Calculated properties

According to DFT-r2SCAN, Zr2Mo3Si4 (Pnma) has a net magnetic moment of 0.00 μB/atom.
At the DFT-r2SCAN level, ScNiSi (P-62m) shows a net magnetic moment of 0.00 μB/atom.
At the r2SCAN+U level, Ba2Ni2TeIO12 (C2) shows a net magnetic moment of 0.17 μB/atom.
According to r2SCAN+U, CuMn2O4 (P2_1/c) (remark: the magnetic order is undecided) has a net magnetic moment of 0.00 μB/atom.
According to r2SCAN+rVV10, ScInSe3 (Cmc2_1) has a net magnetic moment of 0.00 μB/atom.
At the DFT-r2SCAN level, Ni3Ti-type HfPt3 shows a net magnetic moment of 0.00 μB/atom.
At the r2SCAN+rVV10 level, CoGeMoSe6 (P1) shows a net magnetic moment of 0.00 μB/atom.
At the DFT-r2SCAN level, SrVO3F (Pnma) shows a net magnetic moment of 0.00 μB/atom.
According to r2SCAN+U, IrV2O5 (C2/c) has a net magnetic moment of 0.38 μB/atom.
According to r2SCAN+U, AuHfTiO5 (Pmmn) has a net magnetic moment of 0.00 μB/atom.
At the DFT-r2SCAN level, Cs3Fe2Br9 (R-3c) shows a net magnetic moment of 0.00 μB/atom.
According to DFT-r2SCAN, Mn4Ni3Cu8Al (P4/mmm) (remark: the magnetic order is undecided) has a net magnetic moment of 0.00 μB/atom.